- Li2O(111)/InP(111)A interface, fit 2: r²SCAN+rVV10 work of separation W_sep 0.586 J m-2, shortest interatomic distance across the interface 2.38 Å, interface dipole -1.87 eV
- HgCdO2(11-1) with a LaSe(100) overlayer: r²SCAN+rVV10 with HSE06 band edges (remark: this method failed a lab check: a barrier's change between two metals on one substrate) electron Schottky barrier -0.186 eV, hole Schottky barrier 2.04 eV
- Y2BiO2(001)/Pb2ZrTiO6(100) [perovskite (110)] interface: r²SCAN+rVV10 (remark: this method failed a lab check: work of separation) work of separation W_sep 2.16 J m-2
- AgCl(100)/GaAs(110) interface: r²SCAN+rVV10 work of separation W_sep 0.783 J m-2, shortest interatomic distance across the interface 2.38 Å, interface dipole -0.815 eV